{"compound": "Sb2SeCl", "space_group": "R-3m", "system": "temperature: 900", "method": "a constant relaxation time in r²SCAN with spin-orbit coupling", "undoped Seebeck coefficient at 900 K [μV/K]": -57}